Crystal; Case; Theory; Remark; Result
amorphous ternary oxide containing gallium and zinc in a mole ratio of 1 to 5; "O atom (bonded to 5 Zn; 2.87 Å from the defect) at an O vacancy (charge 0; the missing O was bonded to 4 Zn; nearest metals Zn at 1.5 Å, Zn at 1.7 Å, Zn at 2.4 Å, Zn at 2.9 Å and Zn at 3.0 Å)"; r2SCAN; "not checked against measurements; a learned potential made the glass; includes a lasting rearrangement of the glass; with the core hole its sign may differ"; "initial-state O 1s binding-energy shift (relative to its element's mean in the defect-free film) -0.15 eV; initial-state O 1s binding-energy shift (relative to the same atom without the defect) -0.02 eV"
the aqueous oxidation of the Si-Si bond of SiH-Si at a corner of a ten-atom cage cut from silicon and capped with H, as on a (111) face (a cluster model of silicon) by ClO⁻; 3 further explicit waters, etchant at 1 mol/L, multistep oxidation; LC-ωPBE-D3(BJ)/SMD//B3LYP-D4; "this method missed its lab check; only the oxidant's O transfer was searched, and its Cl transfer may be much faster"; "Gibbs energy barrier at 25 °C (largest rise from the reactants or any minimum reached first) 89.7 kJ/mol; log10 of the Eyring rate per bond in s⁻¹ (25 °C, 1 mol/L of etchant) -2.9"